{"formula": "ZrSnSe4", "case": "freestanding sheet, +1% equibiaxial in-plane strain", "xc": "PET-OMat-S (machine-learned potential)", "strain energy per atom [meV atom⁻¹]": 1.741, "avg. in-plane σ_2D (tension > 0) [N/m]": 0.635}
{"formula": "MnFeNi2", "sg": "I-4m2", "case": "+1.5% uniaxial strain along [100]", "xc": "PET-OMat-S (machine-learned potential)", "remark": "not the ground state", "strain energy per atom [meV atom⁻¹]": 1.074, "uniaxial tensile stress (negative in compression) [GPa]": 2.098}
{"formula": "hexagonal NbSSe", "sg": "P-6m2, #187", "xc": "PBE+D3(BJ)", "ΔH_f [eV per atom]": -1.01}
{"formula": "ordered W0.5Mo0.5Te2", "case": "freestanding sheet", "xc": "HSE06@PBE", "theoretical minimum direct band gap [eV]": 1.529}
{"formula": "rhombohedral RhCo", "sg": "R-3m, #166", "case": "ε_biax = +1.2% in the (11-20) plane", "xc": "PW91", "V/N [Å^3/atom]": 13.0}
{"formula": "tetragonal CdInGaSe4", "sg": "I-4, #82", "case": "ε_biax = -4.5% in the (110) plane", "xc": "DFT-PBE", "electron band mass [m_0]": 0.11}
{"formula": "hcp Ir", "sg": "P63/mmc", "case": "+2% biaxial strain in the (0001) plane", "xc": "DFT (r2SCAN)", "average DOS within approximately ±0.2 eV of the Fermi level [states/eV per atom]": 1.256, "direction-averaged in-plane stress σ_ip (positive for tension) [GPa]": 11.82}
{"formula": "monoclinic MnFe7", "sg": "P2/m, #10", "case": "ε_biax = +3% in the (001) plane", "xc": "DFT-PBE", "average DOS within approximately ±0.2 eV of the Fermi level [states/eV per atom]": 0.923, "spin polarization around the Fermi energy [%]": 38.76, "maximum local spin moment [μB]": 2.409, "direction-averaged in-plane stress σ_ip (positive for tension) [GPa]": 9.210}
{"formula": "dhcp Al", "xc": "revPBE+D3(BJ)", "average DOS within approximately ±0.2 eV of the Fermi level [states/eV per atom]": 0.384, "ΔE vs. FCC [meV atom⁻¹]": 15.97}
{"formula": "ZrTiSn2S8", "case": "sheet", "xc": "DFT (r2SCAN)", "theoretical minimum direct band gap [eV]": 1.270}
{"formula": "trigonal RuNi", "sg": "P-3m1, #164", "xc": "DFT-PBEsol", "average DOS within approximately ±0.2 eV of the Fermi level [states/eV per atom]": 1.430, "average Fermi velocity [10⁵ m/s]": 2.781, "free-carrier plasma energy averaged over all directions [eV]": 6.018, "ω_p (basal plane) [eV]": 6.008, "intraband plasma frequency ω_p (E ∥ c) [eV]": 6.037, "direction-averaged ρλ [10⁻¹⁶ Ω m²]": 5.459}
{"formula": "trigonal NbMoSe3S", "sg": "P3m1, #156", "case": "ε_biax = -3% in the (0001) plane", "xc": "DFT (LDA)", "remark": "doubtful: it includes the strain energy of another functional's geometry", "strain energy per atom [meV atom⁻¹]": 10.16}
{"formula": "monoclinic ordered PtGe0.5Si0.5", "sg": "P21/m, #11", "xc": "SevenNet-0 (machine-learned potential)", "V/N [Å^3/atom]": 16.3}
{"formula": "hexagonal CdS", "sg": "P63/mmc, #194", "case": "ε_biax = +2% in the (11-20) plane", "xc": "DFT-PBE", "strain energy per atom [meV atom⁻¹]": 4.965, "direction-averaged in-plane stress σ_ip (positive for tension) [GPa]": 1.888}
{"formula": "Ge2Ga2Te5", "sg": "P-3m1", "case": "-1.2% biaxial strain in the (0001) plane", "xc": "r2SCAN+rVV10", "remark": "doubtful: the k-mesh, or the interpolation on it, may be too coarse", "average DOS within approximately ±0.2 eV of the Fermi level [states/eV per atom]": 0.338}
{"formula": "SiSn", "sg": "Pmma", "case": "+0.75% biaxial strain in the (001) plane", "xc": "DFT-PBE", "strain energy per atom [meV atom⁻¹]": 0.927, "direction-averaged in-plane stress σ_ip (positive for tension) [GPa]": 0.704}
{"formula": "1T-PtSe2", "xc": "r2SCAN+rVV10", "remark": "doubtful: it relaxed to a cell whose proportions differ from the given one's by over 8%", "average DOS within approximately ±0.2 eV of the Fermi level [states/eV per atom]": 0.113}
{"formula": "hexagonal ScMn6Sn3Si3", "sg": "P-6m2, #187", "xc": "DFT-PBEsol", "V/N [Å^3/atom]": 14.7}
{"formula": "cubic LiMgPdSn", "sg": "F-43m, #216", "xc": "MACE-MPA-0 (machine-learned potential)", "remark": "without LO-TO splitting", "top zone-centre optical mode [cm-1]": 321}
{"formula": "monoclinic GeMoS2Se2", "sg": "Cm, #8", "xc": "rev-vdW-DF2", "mass per unit volume [g/cc]": 5.141, "average nearest-neighbor distance ⟨d_NN⟩ [Å]": 2.440, "unit cell dimension a [Å]": 12.12, "cell length b [Å]": 3.315, "unit-cell parameter c [Å]": 6.291, "β (conventional cell) [degrees]": 93.62}
{"formula": "orthorhombic TiTaNb2Rh4", "sg": "Amm2, #38", "xc": "DFT-PBE", "remark": "doubtful: it includes the strain energy of another functional's geometry", "ΔH_f [eV per atom]": -0.53}
{"formula": "monoclinic BiSbSeTe2", "sg": "Cm, #8", "xc": "PBE+D3(BJ)", "unit cell dimension a [Å]": 19.92, "cell length b [Å]": 4.249, "unit-cell parameter c [Å]": 7.345, "mass per unit volume [g/cc]": 7.172, "average nearest-neighbor distance ⟨d_NN⟩ [Å]": 2.937, "β (conventional cell) [degrees]": 97.84}
{"formula": "rhombohedral Mn2ZrTiO6", "sg": "R3, #146", "xc": "DFT-PBE", "net spin moment [μ_B/atom]": 0.00}
{"formula": "Zn2Si2C3", "sg": "R3m", "xc": "optB88-vdW", "average DOS within approximately ±0.2 eV of the Fermi level [states/eV per atom]": 0.189}